{"formula": "orthorhombic ordered SrMg₀.₅Zn₁.₅", "sg": "Imm2", "xc": "r²SCAN", "average volume of strontium atoms by Bader partitioning [Å³]": 22.2, "average volume of magnesium atoms by Bader partitioning [Å³]": 18.8, "average volume of zinc atoms by Bader partitioning [Å³]": 33.7}
{"formula": "monoclinic La₈AgSn₂", "sg": "C2/m", "xc": "r²SCAN", "average volume of lanthanum atoms by Bader partitioning [Å³]": 31.1, "average volume of silver atoms by Bader partitioning [Å³]": 35.6, "average volume of tin atoms by Bader partitioning [Å³]": 41.4}
{"formula": "Ca2Ir3ZnGa4", "sg": "P-4m2", "xc": "r²SCAN", "average volume of calcium atoms by Bader partitioning [Å³]": 13.3, "average volume of iridium atoms by Bader partitioning [Å³]": 26.3, "average volume of zinc atoms by Bader partitioning [Å³]": 15.4, "average volume of gallium atoms by Bader partitioning [Å³]": 15.2}
{"formula": "CaY2Ni4In2", "sg": "C2/m", "xc": "r²SCAN", "average volume of calcium atoms by Bader partitioning [Å³]": 14.7, "average volume of yttrium atoms by Bader partitioning [Å³]": 16.8, "average volume of nickel atoms by Bader partitioning [Å³]": 20.0, "average volume of indium atoms by Bader partitioning [Å³]": 24.9}
{"formula": "monoclinic CaSnP₄O₁₂", "sg": "C2/c", "xc": "r²SCAN", "average volume of calcium atoms by Bader partitioning [Å³]": 12.2, "average volume of tin atoms by Bader partitioning [Å³]": 19.3, "average volume of phosphorus atoms by Bader partitioning [Å³]": 3.0, "average volume of oxygen atoms by Bader partitioning [Å³]": 17.7}
{"formula": "Ni6Cu2Ga", "sg": "P42/mnm", "xc": "r²SCAN", "average volume of nickel atoms by Bader partitioning [Å³]": 11.0, "average volume of copper atoms by Bader partitioning [Å³]": 10.7, "average volume of gallium atoms by Bader partitioning [Å³]": 11.2}
{"formula": "monoclinic Sr₆Pd₃Au", "sg": "P2₁/m", "xc": "r²SCAN", "average volume of strontium atoms by Bader partitioning [Å³]": 26.9, "average volume of palladium atoms by Bader partitioning [Å³]": 44.4, "average volume of gold atoms by Bader partitioning [Å³]": 45.5}
{"formula": "monoclinic Cs₅PuO₆", "sg": "C2/m", "xc": "r2SCAN+U", "average volume of cesium atoms by Bader partitioning [Å³]": 34.3, "average volume of plutonium atoms by Bader partitioning [Å³]": 13.3, "average volume of oxygen atoms by Bader partitioning [Å³]": 16.2}
{"formula": "NiPt3Te8", "sg": "C2/m", "xc": "r2SCAN+rVV10", "average volume of nickel atoms by Bader partitioning [Å³]": 13.0, "average volume of platinum atoms by Bader partitioning [Å³]": 20.9, "average volume of tellurium atoms by Bader partitioning [Å³]": 27.1}
{"formula": "cubic NaAsF₆ (sodium hexafluoroarsenate)", "sg": "Fm3̄m", "xc": "r²SCAN", "average volume of sodium atoms by Bader partitioning [Å³]": 8.3, "average volume of arsenic atoms by Bader partitioning [Å³]": 5.0, "average volume of fluorine atoms by Bader partitioning [Å³]": 16.2}
{"formula": "HgSnSe", "sg": "Cmme", "xc": "r2SCAN+rVV10", "average volume of mercury atoms by Bader partitioning [Å³]": 27.3, "average volume of tin atoms by Bader partitioning [Å³]": 23.2, "average volume of selenium atoms by Bader partitioning [Å³]": 29.1}
{"formula": "monoclinic Ce₂RhIr", "sg": "P2₁/m", "xc": "r²SCAN", "average volume of cerium atoms by Bader partitioning [Å³]": 19.5, "average volume of rhodium atoms by Bader partitioning [Å³]": 22.6, "average volume of iridium atoms by Bader partitioning [Å³]": 25.2}
{"formula": "Rb8O3Br2", "sg": "P63mc", "xc": "r2SCAN+rVV10", "average volume of rubidium atoms by Bader partitioning [Å³]": 30.4, "average volume of oxygen atoms by Bader partitioning [Å³]": 22.9, "average volume of bromine atoms by Bader partitioning [Å³]": 50.0}
{"formula": "orthorhombic NiIrVS₄", "sg": "Imma", "xc": "r²SCAN", "average volume of nickel atoms by Bader partitioning [Å³]": 12.8, "average volume of iridium atoms by Bader partitioning [Å³]": 15.4, "average volume of vanadium atoms by Bader partitioning [Å³]": 9.3, "average volume of sulfur atoms by Bader partitioning [Å³]": 19.7}
{"formula": "orthorhombic Rh₃B", "sg": "Imm2", "xc": "r²SCAN", "average volume of rhodium atoms by Bader partitioning [Å³]": 14.2, "average volume of boron atoms by Bader partitioning [Å³]": 6.1}
{"formula": "monoclinic K₂SmHoTe₄", "sg": "P2/m", "xc": "r2SCAN+rVV10", "average volume of potassium atoms by Bader partitioning [Å³]": 22.2, "average volume of samarium atoms by Bader partitioning [Å³]": 20.0, "average volume of holmium atoms by Bader partitioning [Å³]": 17.6, "average volume of tellurium atoms by Bader partitioning [Å³]": 50.0}
{"formula": "orthorhombic Ag₂MgGaF₇", "sg": "Imma", "xc": "r²SCAN", "average volume of silver atoms by Bader partitioning [Å³]": 19.4, "average volume of magnesium atoms by Bader partitioning [Å³]": 4.4, "average volume of gallium atoms by Bader partitioning [Å³]": 6.4, "average volume of fluorine atoms by Bader partitioning [Å³]": 13.2}
{"formula": "monoclinic YZrTe₄", "sg": "P2/m", "xc": "r2SCAN+rVV10", "average volume of yttrium atoms by Bader partitioning [Å³]": 16.0, "average volume of zirconium atoms by Bader partitioning [Å³]": 15.2, "average volume of tellurium atoms by Bader partitioning [Å³]": 41.2}
{"formula": "tetragonal Sc₄BiSb₂", "sg": "I4̄2d", "xc": "r²SCAN", "average volume of scandium atoms by Bader partitioning [Å³]": 13.4, "average volume of bismuth atoms by Bader partitioning [Å³]": 39.3, "average volume of antimony atoms by Bader partitioning [Å³]": 38.2}
{"formula": "triclinic C₁₁H₁₄N₂O₅", "sg": "P1̄", "xc": "r2SCAN+rVV10", "average volume of carbon atoms by Bader partitioning [Å³]": 8.3, "average volume of hydrogen atoms by Bader partitioning [Å³]": 5.8, "average volume of oxygen atoms by Bader partitioning [Å³]": 15.4, "average volume of nitrogen atoms by Bader partitioning [Å³]": 9.2}
{"formula": "monoclinic Rb₇Fe₂O₈", "sg": "P2₁/c", "xc": "r2SCAN+U", "average volume of rubidium atoms by Bader partitioning [Å³]": 26.0, "average volume of iron atoms by Bader partitioning [Å³]": 8.8, "average volume of oxygen atoms by Bader partitioning [Å³]": 18.1}
{"formula": "tetragonal CaAmV₂O₈", "sg": "I4̄m2", "xc": "r²SCAN", "average volume of calcium atoms by Bader partitioning [Å³]": 11.1, "average volume of americium atoms by Bader partitioning [Å³]": 15.1, "average volume of vanadium atoms by Bader partitioning [Å³]": 7.5, "average volume of oxygen atoms by Bader partitioning [Å³]": 15.1}
{"formula": "orthorhombic Y₃NiB₇", "sg": "Cmcm", "xc": "r²SCAN", "average volume of yttrium atoms by Bader partitioning [Å³]": 13.8, "average volume of nickel atoms by Bader partitioning [Å³]": 10.7, "average volume of boron atoms by Bader partitioning [Å³]": 10.6}
{"formula": "orthorhombic Ce₂AcPt₄", "sg": "Immm", "xc": "r²SCAN", "average volume of cerium atoms by Bader partitioning [Å³]": 19.9, "average volume of actinium atoms by Bader partitioning [Å³]": 23.9, "average volume of platinum atoms by Bader partitioning [Å³]": 26.3}
{"formula": "tetragonal PdAuSb", "sg": "I4mm", "xc": "r²SCAN", "average volume of palladium atoms by Bader partitioning [Å³]": 17.1, "average volume of gold atoms by Bader partitioning [Å³]": 20.0, "average volume of antimony atoms by Bader partitioning [Å³]": 19.1}
{"formula": "orthorhombic VGe", "sg": "Cmcm", "xc": "r²SCAN", "average volume of vanadium atoms by Bader partitioning [Å³]": 11.4, "average volume of germanium atoms by Bader partitioning [Å³]": 18.2}
{"formula": "Na3Cd4F12", "sg": "Im-3", "xc": "r²SCAN", "average volume of sodium atoms by Bader partitioning [Å³]": 8.9, "average volume of cadmium atoms by Bader partitioning [Å³]": 14.0, "average volume of fluorine atoms by Bader partitioning [Å³]": 16.0}
{"formula": "monoclinic NaSr₂ReO₆", "sg": "P2₁/c", "xc": "r²SCAN", "average volume of sodium atoms by Bader partitioning [Å³]": 7.4, "average volume of strontium atoms by Bader partitioning [Å³]": 16.5, "average volume of rhenium atoms by Bader partitioning [Å³]": 8.4, "average volume of oxygen atoms by Bader partitioning [Å³]": 14.3}
{"formula": "monoclinic BaCdP₄O₁₂", "sg": "P2₁/c", "xc": "r²SCAN", "average volume of barium atoms by Bader partitioning [Å³]": 24.5, "average volume of cadmium atoms by Bader partitioning [Å³]": 15.1, "average volume of phosphorus atoms by Bader partitioning [Å³]": 2.9, "average volume of oxygen atoms by Bader partitioning [Å³]": 16.4}
{"formula": "orthorhombic Sc₈Ru₂In", "sg": "Imm2", "xc": "r²SCAN", "average volume of scandium atoms by Bader partitioning [Å³]": 13.8, "average volume of ruthenium atoms by Bader partitioning [Å³]": 41.6, "average volume of indium atoms by Bader partitioning [Å³]": 41.2}
{"formula": "tetragonal Y₂MgSn", "sg": "P4/mmm", "xc": "r²SCAN", "average volume of yttrium atoms by Bader partitioning [Å³]": 20.9, "average volume of magnesium atoms by Bader partitioning [Å³]": 19.1, "average volume of tin atoms by Bader partitioning [Å³]": 45.0}
{"formula": "triclinic Li₆AsS₅At", "sg": "P1", "xc": "r²SCAN", "average volume of lithium atoms by Bader partitioning [Å³]": 3.9, "average volume of arsenic atoms by Bader partitioning [Å³]": 13.9, "average volume of sulfur atoms by Bader partitioning [Å³]": 35.7, "average volume of astatine atoms by Bader partitioning [Å³]": 58.2}